Computed values

Ag3Cu3N2 (space group P-4m2), -1.5% uniaxial strain along [110]; DFT (PBE); lattice constant a 4.086 Å; c-axis length 8.167 Å; crystal density 6.607 g/cc; mean distance to the closest neighbouring atom 2.007 Å; min. Cu–1NN distance 1.899 Å; maximum first-shell Cu–neighbour separation r_max 2.043 Å